DFT results

[r2SCAN meta-GGA] CsKOsO4 (space group I-4): mean atomic volume = 25.7 A^3/atom
[GGA-PBEsol] BaSr2Hg4 (space group Immm), -1.5% biaxial strain in the (001) plane: mean atomic volume = 31.1 A^3/atom
[SevenNet-0 (machine-learned potential)] MnCoLiAu6 (space group Cm): mean atomic volume = 16.6 A^3/atom
[HSE06+D3] carbon bisulfide (space group Pa-3), -0.8% isotropic strain within the (001) plane: mean atomic volume = 30.5 A^3/atom
[GGA-PBEsol] ordered Si0.75Ge0.25C (space group Amm2), at p = 12 GPa: mean atomic volume = 10.6 A^3/atom
[GGA-PBEsol] Ta9Cu (space group Cmmm): mean atomic volume = 17.1 A^3/atom
[MACE-MPA-0 (machine-learned potential)] Ga2SiO5 (space group Pnma): mean atomic volume = 11.7 A^3/atom
[r2SCAN meta-GGA] ordered ZnSe0.2Te0.8 (space group Cm): mean atomic volume = 27.3 A^3/atom